{"compound": "wurtzite gallium nitride", "system": "defect pair of interstitial F and As replacing N (F_i–As_N), charge 0, spin 1/2, about Cs symmetry, nucleus: Ga with 3 N at 1.93 to 1.94 Å and 1 As at 2.30 Å, 2.3 Å from the atom with the most spin, mean of 2 alike", "method": "r2SCAN on HSE06 geometries", "remark": "this charge is never the stable one; the isotropic part lacks core polarization; in a test radical the isotropic part was over 25% off the all-electron value", "⁶⁹Ga isotropic hyperfine coupling [MHz]": -13.1, "⁶⁹Ga anisotropic hyperfine parameter b (A∥ = a + 2b) [MHz]": 2.36}